First-principles data

We ran r²SCAN on MgCdZnO₃ (Cm) and found that its unit-cell parameter a is 12.34 Å, its b lattice parameter is 3.341 Å, its c-axis length is 7.998 Å, its ρ_calc is 5.215 g/cm3, its average nearest-neighbor distance ⟨dNN⟩ is 2.001 Å and its conventional-cell β is 105.0 deg.

When GeSi₅N₈ (I-4) is calculated with PBE (remark: doubtful: it includes the strain energy of another functional's geometry), the formation energy per atom is -0.74 eV/atom.